Computed values

Compound  Symmetry  Theory  Result
monoclinic Pt2Rh3V4  C2/m, no. 12  DFT (r2SCAN)  modulus of rigidity 108 GPa; elastic modulus 279 GPa; lateral contraction ratio ν 0.29; ρ 12 g/cc; B 225 GPa; universal elastic anisotropy index 0.78
TiRhGe  Pnma  DFT (r2SCAN)  average Bader charge of Ti 1.45 e; average Bader charge of Rh -0.96 e; average Bader charge of Ge -0.49 e
cubic AlMgY2  Fm-3m, no. 225  DFT (r2SCAN)  reflectance at 450 nm 56 %; reflectance at 550 nm 56 %; reflectance at 633 nm 57 %; reflectance at 650 nm 56 %
VSn2  I4/mcm  DFT (r2SCAN)  nearest-neighbour spacing d(V–V) 2.74 Å; distance between the nearest vanadium and tin atoms 2.88 Å